r2SCAN predicts that Zn2GaO3F (P41) has a cell volume per atom of 10.9 Å3/atom.